| formula | space group | case | functional | remark | result |
|---|---|---|---|---|---|
| the reaction MoCl2* → MoCl* + Cl* on Si-terminated tetragonal MoSi2(112) | - | - | rev-vdW-DF2 | this method missed its lab check | forward activation barrier from the adsorbed reactant 0.70 eV |
| bare Rh(111) | - | O atom (bonded to C, and to Rh of the surface; accepting an H bond from O) of intact adsorbed acetylacetone (enol), coverage 1.01 per nm² | r2SCAN+rVV10 | - | d(O–C) 1.36 Å; distance from adsorbate O to the bonded surface Rh atom 2.05 Å; length of the hydrogen bond accepted from oxygen, measured between H and the acceptor 1.62 Å; z − z(top heavy atom of the adsorbate-free surface) 2.0 Å |
| Co at the fcc Cu Σ17(410)[001] symmetric tilt grain boundary | - | one segregated atom for every 0.79 nm² of boundary | RPBE | only its sign in r2SCAN was checked against measurements | Rice-Wang ΔW_sep per solute, most favorable free-surface site on either side of the fracture (< 0 embrittling) -0.11 eV |
| gas-phase ion-pair formation e⁻ + InCl2(NMe2) → InCl(NMe2)⁺ (as loosely held pieces) + Cl⁻ + e⁻ | - | - | r2SCAN-D4//ωB97X-D3(BJ) | not checked against measurements | thermochemical threshold at 0 K 5.61 eV |
| Ca-Zr co-doped h-BN-like GaN (16.7% Ca, 16.7% Zr of cation sites), constrained to be planar | - | zero stress, one Ga32Ca8Zr8N48 special quasirandom structure (SQS) | DFT-PBEsol | not checked against measurements | a-axis lattice constant 3.504 Å; c-axis length 4.672 Å |
| single Ru-for-Si substitution in the terminating Si plane of IrSi(011) | - | axis convention b < a < c | r2SCAN+rVV10 on rescaled rev-vdW-DF2 geometries | the same calculation in rev-vdW-DF2 missed its lab check on pure metals; reference state: a whole plane shifted sideways, so it may depend on the slab's size | energy of segregation from the corresponding site 4.5 Å deep to this site (negative if favorable) -0.29 eV |
| c-Si | - | Cr_i defect, net magnetization 5 μB (q = +1), 4 μB (q = 0) | DD-r2SCAN + one-dimensional multiphonon theory with HSE06 coupling | from an extrapolated curve; near or past the s-wave limit, so it only shows fast capture; such values missed their lab check badly, and real capture can be far faster | electron capture cross-section σn at 300 K via direct multiphonon emission, defect charge q = +1 before capture 2.1e-13 cm² |
| Al | Fm-3m | free-standing 1.15 nm thick (111) film, 5 atomic layers, with 7.3 O atoms/nm² adsorbed in an ordered layer on the top face, 300 K, current along [1-21] | RPBE on rescaled r2SCAN geometries | not checked against measurements | ballistic electrical conductance per unit width with a rigid -0.2 eV shift of the Fermi level 13.7 G₀/nm; ballistic electrical conductance per unit width with a rigid -0.1 eV shift of the Fermi level 13.5 G₀/nm; ballistic electrical conductance per unit width with a rigid +0.1 eV shift of the Fermi level 14.0 G₀/nm; ballistic electrical conductance per unit width with a rigid +0.2 eV shift of the Fermi level 14.2 G₀/nm |
| isolated slab of 6 cation layers cleaved from bulk brookite TiO2 parallel to (100) | - | indexed with a = 9.2 Å, b = 5.4 Å, c = 5.1 Å, coverage of 1 NH3 per 28 Å² on each surface | r2SCAN+rVV10 | not checked against measurements | average Bader charge on the cations of cation plane 1, counting inwards from the surface (mean of the two sides) 2.27 e; average Bader charge on the cations of cation plane 2, counting inwards from the surface (mean of the two sides) 2.35 e; average Bader charge on the cations of cation plane 3, counting inwards from the surface (mean of the two sides) 2.35 e |
| Ti2CN | I41/amd | neutral C vacancy, reconstructed, with one N atom moved from its own site to a site of C, removed C referred to the pure element | RPBE on rescaled r2SCAN geometries | not checked against measurements | ΔEf 0.80 eV |
| Sc,F-codoped polar orthorhombic HfO2 (Pca2₁) with Sc on 12.5% of cation sites and F on 6.25% of anion sites | - | at zero stress, single quasirandom Hf28Sc4O60F4 supercell without domain walls, tensor axes: 1 long axis, 3 along P (P = 0 in fluorite) | r2SCAN+rVV10 | not checked against measurements | elastic stiffness constant C44 92 GPa; elastic stiffness constant C55 93 GPa; elastic stiffness constant C66 129 GPa |
| CoCp(CO)2 adsorbed on Co/Si-terminated CoSi(100) | - | - | rev-vdW-DF2 | - | ΔZPE of adsorption 0.01 eV; net atoms-in-molecules (AIM) charge of the adsorbate -0.18 e; ΔΦ (after minus before adsorption) at one adsorbate per 1.56 nm² -0.51 eV; largest harmonic frequency of the adsorbed species 3156 cm-1 |
| dipolar dissociation (DD) channel e⁻ + AlH(NiPr2) → H⁻ + [Al(NiPr2)]⁺ + e⁻ (gas phase) | - | - | B2GP-PLYP-D3(BJ)//ωB97X-D3(BJ) | not checked against measurements | thermochemical threshold at 0 K 8.58 eV |
| monoclinic HfO2 | - | Te_O defect, O sublattice position coordinated by 4 Hf atoms, mean separation 2.20 Å, total spin magnetization 1 μB (charge state +5), 0 μB (charge state +4), metastable state of the +5 defect | HISS | it has rearranged away from the named sites; one charge is never the lowest (negative U); an unsure charge correction; such values missed their lab check | emission linewidth at 0 K for electron capture by the +5 charge state 0.52 eV |
| the reaction CHNCH* → HCN* + CH* on Al/Ir-terminated IrAl(110) | - | - | RPBE//rev-vdW-DF2 | not checked against measurements | ΔrE for separately adsorbed species 0.64 eV |
| gaseous RuCp(dmpd) | - | dmpd: 2,4-dimethylpentadienyl | PBE0-D3(BJ) | - | total dipole moment 1.22 D; orbital energy of the HOMO -5.73 eV; computed HOMO-LUMO energy gap 5.50 eV; E_ZPE 646.4 kJ/mol; entropy at 298 K and standard pressure 462 J/(mol K); wavenumber of the strongest IR-active mode in the harmonic approximation 3132 cm-1 |